With r²SCAN, we obtain for tetragonal Ga4Sn (No. 139) an atomic volume of 20.4 Å^3/atom. With r2SCAN+rVV10 shifted to the HSE06 gap, we obtain for trigonal RbScGeBr6 (No. 149) a direct absorption edge (α = 1 μm⁻¹) of 3.82 eV, a computed absorption threshold measured from the band-gap energy of 0.03 eV, a direct absorption edge (α = 10 μm⁻¹) of 3.82 eV, an optical absorption coefficient for vertical transitions at a wavelength of 589 nm of 0.00 per μm and a theoretical maximum power conversion efficiency of a 0.5 μm thick solar cell from direct absorption of 0.2 %. With r2SCAN+rVV10, we obtain for monoclinic C12H12N4 (No. 14) a ΔE_hull of 230 meV atom⁻¹, a cohesive energy per atom of 4.97 eV atom⁻¹ and a ρ_calc of 1.48 g/cm3. Calculations on InGaSnO5 (P2/m) with r²SCAN yield a slope of Eg versus pressure of 51.0 meV/GPa, a computed band gap volume deformation potential of -7.70 eV, a computed volume deformation potential of the minimum direct band gap of -7.70 eV and a bulk modulus of 151 GPa. Calculations on tetragonal SrMg2Sn (No. 129) with r²SCAN yield an average volume of strontium atoms by Bader partitioning of 22.5 Å³, an average volume of magnesium atoms by Bader partitioning of 20.2 Å³ and an average volume of tin atoms by Bader partitioning of 56.3 Å³. Calculations on tetragonal CaNi2P4 (No. 139) with r²SCAN yield a stiffness coefficient c11 of 220 GPa, a stiffness coefficient c12 of 62.2 GPa, a stiffness coefficient c13 of 80.4 GPa, a stiffness coefficient c33 of 162 GPa, a stiffness coefficient c44 of 39.9 GPa and a stiffness coefficient c66 of 47.8 GPa. With r2SCAN+rVV10, we obtain for orthorhombic Sn3Sb (No. 44) a formation energy of 0.08 eV atom⁻¹. Calculations on monoclinic Sn3TeSe3 (No. 11) with r2SCAN+rVV10 yield an electronic density of states N(EF) with SO coupling of 0.31 per eV per atom. Calculations on monoclinic Ca2CrHfO6 (No. 14) with r2SCAN+U yield an average spin moment ms per Cr site including the moments it induces of 2 μB. Calculations on hexagonal WAl2 (No. 181) with r²SCAN yield an interband ε2 at 3 eV of 8.2 and an interband ε2 at 5 eV of 16. Calculations on monoclinic Y4RhBi (No. 11) with r²SCAN yield a Fermi-level DOS projected onto Y 4d orbitals (per eV per Y atom) of 0.84, a Fermi-level DOS projected onto Rh 4d orbitals (per eV per Rh atom) of 0.20, a Fermi-level DOS projected onto Bi 6s orbitals (per eV per Bi atom) of 0.018 and a Fermi-level DOS projected onto Bi 6p orbitals (per eV per Bi atom) of 0.15. Calculations on monoclinic C5H3NO5 (No. 15) with HSE yield a computed direct band gap of 3.30 eV and a computed band-gap energy (incl. SOC) of 3.30 eV. Calculations on monoclinic RhPd3B2 (No. 6) with r²SCAN yield a reflectance at 450 nm of 43 %, a reflectance at 550 nm of 46 %, a reflectance at 633 nm of 50 % and a reflectance at 650 nm of 50 %. Calculations on monoclinic C8H6Br2Cl2CuN4 (No. 14) with r2SCAN+rVV10 yield a formation energy of -0.06 eV atom⁻¹. With r²SCAN, we obtain for Ba3Zn5Sc2O11 (F-43m) a computed band gap Eg of 3.04 eV. Calculations on KLi6RuO6 (R-3m) with r²SCAN yield a Li–O nearest-neighbor distance of 1.92 Å, a Ru–O nearest-neighbor distance of 1.99 Å and a K–Li nearest-neighbor distance of 2.94 Å.